Computed values

Q: What does HSE06 ΔSCF on r2SCAN+rVV10 geometries give for a C atom (bonded to H, 2 C and Mg; one of 8 alike) of intact adsorbed Mg(EtCp)2 on (101) surface of α-cristobalite SiO2 with a single-silanol density of 4.9 nm⁻² (0.61 nm⁻² coverage) (remark: not checked against measurements)?
A: The core-level C 1s binding-energy shift (relative to C bonded to H, 2 C and Mg in gaseous Mg(EtCp)2, a mean over 8 such atoms) is -0.99 eV.

Task: estimate the RPBE ΔSCF on r2SCAN+rVV10 geometries result for a C atom (bonded to 3 H and C; one of 4 alike) of intact adsorbed SiH2(NEt2)2 on clean Cu(111) (0.67 nm⁻² coverage) (remark: not checked against measurements; the hole is probably overscreened in this small cell; a charge-transfer final state, so the main line may lie higher).
Answer: core-level C 1s binding-energy shift (relative to C bonded to 3 H and C in gaseous SiH2(NEt2)2, after adding the adsorbate-free surface's work function) -0.09 eV

Q: What does PBEsol ΔSCF on r2SCAN+rVV10 geometries give for a C atom (bonded to H and 2 C; C-C 1.34 to 1.48 Å; one of 2 alike) of intact adsorbed aniline on bare Si(111), with adatoms and rest atoms (2×2) (coverage 0.65 per nm²) (remark: not checked against measurements; the real surface's full reconstruction is left out; less sure, as electrons probably drifted into a level that the hole pulls down)?
A: The C 1s BE shift vs. C bound to H and 2 C in aniline vapor, averaged over 2 such atoms is -1.05 eV.

Task: estimate the PBEsol ΔSCF on r2SCAN+rVV10 geometries result for a C atom (bonded to H, 2 C and Mo; one of 2 alike) of intact adsorbed Mo(C6H6)2 on Ru(0001), with a quarter layer of O in hcp hollows (2×2) (coverage 0.99 per nm²) (remark: not checked against measurements; partly dissociated, with a bond stretched by over 18%; at best metastable, as a reacted form is lower; a bond of the surface opens).
Answer: core-level C 1s binding-energy shift (relative to C bonded to H, 2 C and Mo in gaseous Mo(C6H6)2, after adding the adsorbate-free surface's work function) -0.77 eV

Q: What does HSE06 ΔSCF on r2SCAN+rVV10 geometries give for a C atom (in CH3Cl2Si; bonded to 3 H and Si) of reacted SiMeCl3 (split into CH3Cl2Si (on Hf and O) and Cl (on Hf)) on hydroxylated m-HfO2(-111) slab with 2.3 singly coordinated and 2.3 bridge-bonded OH groups per nm² of surface (0.76 nm⁻² coverage) (remark: not checked against measurements; other products may be lower)?
A: The core-level C 1s binding-energy shift (relative to C bonded to 3 H and Si in gaseous SiMeCl3) is -1.36 eV.

Task: estimate the PBEsol ΔSCF on r2SCAN+rVV10 geometries result for a C atom (bonded to H and 2 C; 2.4 Å above the adsorbate-free surface's top heavy atom; one of 2 alike) of intact adsorbed pyridine on hydroxylated α-Al2O3(1-102) (4.1 terminal OH/nm², 4.1 bridging OH/nm²) (0.82 nm⁻² coverage) (remark: not checked against measurements).
Answer: core-level C 1s binding-energy shift (relative to C bonded to H and 2 C in gaseous pyridine, the lower in binding energy of 2 such) -0.69 eV

Q: What does r2SCAN ΔSCF on r2SCAN+rVV10 geometries give for a C atom (bonded to 2 H, N and C; C-N 1.52 Å, C-C 1.52 Å; one of 3 alike) of intact adsorbed SiH2(NEt2)2 on clean (0001) surface of β-Si3N4 (0.67 nm⁻² coverage) (remark: not checked against measurements; the surface is metastable, as it has a lower form; partly dissociated, with a bond stretched by over 18%; at best metastable, as a reacted form is lower)?
A: The C 1s CLS relative to the free SiH2(NEt2)2 molecule, C bound to 2 H, N and C is 0.31 eV, the initial-state part of the C 1s shift (relative to C bonded to 2 H, N and C in gaseous SiH2(NEt2)2) is 1.47 eV and the final-state (screening) part of the C 1s shift (relative to C bonded to 2 H, N and C in gaseous SiH2(NEt2)2) is -1.16 eV.

Task: estimate the PBEsol ΔSCF on r2SCAN+rVV10 geometries result for a C atom (bonded to 3 H and Si; one of 6 alike) of intact adsorbed SiMe3(NHSiMe3) on clean (10-10)-oriented AlN surface (0.59 nm⁻² coverage) (remark: not checked against measurements; at best metastable, as a reacted form is lower).
Answer: core-level C 1s binding-energy shift (relative to C bonded to 3 H and Si in gaseous SiMe3(NHSiMe3)) 0.51 eV